When W on Ge's site in rutile GeO2 (P42/mnm) (charge +1, spin 1/2, about D2h symmetry, nucleus: W with 6 O at 1.92 to 1.94 Å, part of the defect and with the most spin) is calculated with PBEsol on HSE06 geometries (remark: transition-metal guests' couplings missed their lab check; the orbital term is left out, and may be large; the isotropic part lacks core polarization), the dipolar hyperfine constant T(¹⁸³W) (A∥ = A_iso + 2T) is -32.4 MHz.
When W on Hf's site next to interstitial O in HfZrO4 (Pc) (polar orthorhombic phase, Hf and Zr in alternate (001) planes, charge -2, spin 1, about C1 symmetry, nucleus: W with 7 O at 1.98 to 2.28 Å, part of the defect and with the most spin) is calculated with PBEsol on HSE06 geometries (remark: transition-metal guests' couplings missed their lab check; the orbital term is left out, and may be large; the isotropic part lacks core polarization), the dipolar hyperfine constant T(¹⁸³W) (A∥ = A_iso + 2T) is 8.57 MHz.
When the tungsten–vacancy complex (WIn–VZn) in monoclinic IGZO (P2/m) (Ga and Zn ordered in rows, charge 0, spin 1/2, on the In site with 6 O at a mean 2.19 Å, about C1 symmetry, nucleus: W with 7 O at 1.87 to 2.60 Å, part of the defect and with the most spin) is calculated with DFT-HSE06 (remark: transition-metal guests' couplings missed their lab check; sensitive to the k-mesh; the orbital term is left out, and may be large; the isotropic part lacks core polarization; in a test radical the isotropic part was over 25% off the all-electron value), the dipolar hyperfine constant T(¹⁸³W) (A∥ = A_iso + 2T) is -33.6 MHz.